Simulation summary

With r²SCAN ΔSCF on r²SCAN+rVV10 geometries, we obtain for an S atom (in F3S; bonded to 3 F, and to O of the surface) of reacted SF4 (split into F3S (on O) and F (on Hf)) on hydroxylated m-HfO2(-111) with terminal and bridging OH coverages of 2.3 and 2.3 nm⁻² (coverage 0.76 per nm²) (remark: not checked against measurements; other products may be lower) a S 2p3/2 CLS in the initial-state approximation, relative to S bonded to 4 F in an isolated SF4 molecule of -1.09 eV.